Simulation summary

crystal; system; method; remark; ¹⁷⁷Hf Fermi contact hyperfine interaction [MHz]; dipolar ¹⁷⁷Hf hyperfine coupling constant T (A∥ = a_iso + 2T) [MHz]
monoclinic HfO2; Nb_Hf-Zr_Hf associate, charge 0, spin 1/2, about C1 symmetry, nucleus: Hf with 7 O at 2.05 to 2.25 Å, 3.45 Å from the atom with the most spin; DD-PBE0 on HSE06 geometries; "hardly checked against measurements for such a metal; the isotropic part lacks core polarization"; 7.27; -0.16